r²SCAN+U and HSE06 gives CaCoSi2O6 pyroxene a maximum polar LO phonon wavenumber of 1130 cm-1. r²SCAN+U and HSE06 predicts that PbFe2(AsO4)2(OH)2 (space group C2/m, #12) has a maximum polar LO phonon wavenumber of 3477 cm-1. DFT-r2SCAN gives Ag2GeTeO6 (space group R3, #146) a maximum polar LO phonon wavenumber of 699 cm-1. r²SCAN and r²SCAN+rVV10 predicts that CuInGa4Se8 (space group P-42m, #111) has a maximum polar LO phonon wavenumber of 285 cm-1. r²SCAN and r²SCAN+rVV10 gives ordered Mg0.5Cd0.5Se (space group R3m, #160) a maximum polar LO phonon wavenumber of 322 cm-1. r²SCAN and HSE06 predicts that Ag7AlF12 (space group P-1, #2) has a maximum polar LO phonon wavenumber of 598 cm-1. DFT-r2SCAN predicts that Ba2ZnO3 (space group C2/c, #15) has a maximum polar LO phonon wavenumber of 615 cm-1. r²SCAN+U and HSE06 gives Nd2CoPtO6 (space group P21/c, #14) a maximum polar LO phonon wavenumber of 658 cm-1. r²SCAN+U+rVV10 and HSE06 gives MgCr2F12 (space group P-1) a maximum polar LO phonon wavenumber of 811 cm-1. r²SCAN and r²SCAN+rVV10 gives RbGeI3 (space group P212121) a maximum polar LO phonon wavenumber of 172 cm-1. r²SCAN and r²SCAN+rVV10 gives ordered AlSb0.5As0.5 (space group I-42d, #122) a maximum polar LO phonon wavenumber of 371 cm-1. r²SCAN+U and HSE06 predicts that CaNi3(P2O7)2 (space group P21/c, #14) has a maximum polar LO phonon wavenumber of 1240 cm-1. r²SCAN and r²SCAN+rVV10 predicts that W2Se3S (space group P-6m2) has a maximum polar LO phonon wavenumber of 423 cm-1. r²SCAN+U and HSE06 predicts that orthorhombic TmCrO3 has a maximum polar LO phonon wavenumber of 738 cm-1. r²SCAN and r²SCAN+rVV10 predicts that LiMnO4·3H2O (space group P63mc, #186) has a maximum polar LO phonon wavenumber of 3679 cm-1. DFT-r2SCAN gives NiSi3P4 (space group I-42m) a maximum polar LO phonon wavenumber of 519 cm-1. DFT-r2SCAN predicts that La3WO6Cl3 (space group P63/m, #176) has a maximum polar LO phonon wavenumber of 657 cm-1. DFT-r2SCAN gives Mg3Ta6O11 (space group P-3m1, #164) a maximum polar LO phonon wavenumber of 726 cm-1. DFT-r2SCAN gives KNaSmTaO5 (space group P4/nmm, #129) a maximum polar LO phonon wavenumber of 846 cm-1. DFT-r2SCAN predicts that BaHfSi3O9 (space group P-6c2, #188) has a maximum polar LO phonon wavenumber of 1101 cm-1. DFT-r2SCAN predicts that Ca2WN3 (space group P-1) has a maximum polar LO phonon wavenumber of 945 cm-1. r²SCAN+U and HSE06 gives MnSiO3 (space group Pbcn, #60) a maximum polar LO phonon wavenumber of 1110 cm-1. r²SCAN+rVV10 and HSE06 predicts that Ba3VS5 (space group Pnma, #62) has a maximum polar LO phonon wavenumber of 504 cm-1. r²SCAN+U and HSE06 gives LaFeF6 (space group Fm-3m, #225) (remark: has imaginary modes) a maximum polar LO phonon wavenumber of 599 cm-1.